Calculated properties

amorphous InGaZnO4, Ga atom (bonded to 4 O; 3.88 Å from the defect) at interstitial H (charge -1; as a hydroxyl; nearest metals In at 2.5 Å, In at 2.5 Å, In at 2.6 Å, Zn at 2.9 Å and Ga at 3.1 Å); HSE06 on r2SCAN geometries (remark: such values missed their lab check; a learned potential made the glass; metals trap two of the electrons, and in HSE06 such forms are almost never as stable as charge +1; includes a lasting rearrangement of the glass); ⁷¹Ga quadrupole coupling constant (C_Q): 12.5 MHz